r²SCAN gives LaPdAuAl2 [P4/nmm] an interband imaginary permittivity ε″ at 3 eV of 5.0 and an interband imaginary permittivity ε″ at 5 eV of 6.6.
r²SCAN+rVV10 predicts that Ca2RhSi [R3m] has an interband imaginary permittivity ε″ at 3 eV of 5.4 and an interband imaginary permittivity ε″ at 5 eV of 3.6.